Computed values

Crystal; Space group; Case; Theory; Remark; Result
(101) surface of α-cristobalite SiO2 with 4.9 Q³ silanols/nm²; -; "band of the antisymmetric N-C stretch of CH3 bonded to N (mixed with the rock of CH3 bonded to N; skeletal bend at Si bonded to two C, N and O; one mode per cell) at the reacting site after the step O-H* + SiMe2(NMe2)2 → O-SiMe2(NMe2)* + HNMe2, cell area 1.6 nm²"; GGA-PBEsol; "such values missed their lab check in r2SCAN+rVV10; the product may have lower forms"; harmonic frequency ω 1137 cm^-1
monoclinic hafnia; -; silicon substituting for hafnium adjacent to zirconium substituting for hafnium (Si_Hf–Zr_Hf), charge 0, C1 symmetry, local vibrational mode: the 2nd highest of 2, mainly a stretch of O-Si; RPBE at r2SCAN's lattice; "its lab check passed, but had no case like this; the structure may be metastable in r2SCAN; may lie within the host's longitudinal optical band"; harmonic frequency ω 827 cm^-1
4H-silicon carbide; P63mc, no. 186; oxygen substituting for carbon adjacent to hydrogen at an interstitial site (O_C–H_i), 4H polytype, charge -1, C1 symmetry, local vibrational mode: the 3rd highest of 4, a bend or wag of H across its bonds to Si and Si; HSE06 at r2SCAN's lattice; -; harmonic frequency ω 1234 cm^-1
H:Si(001)-2×1; -; "band of the wag of SiH2 bonded to two Si (2 modes per cell) at the reacting site before the step H* + H* → H2(g) (with one atom from each of two neighbouring top atoms that aren't dimerised (SiH-H and SiH-H); each site atom also has an outer H), cell area 2.4 nm²"; GGA-PBEsol; -; harmonic freq. (intensity-weighted avg.) 622 cm^-1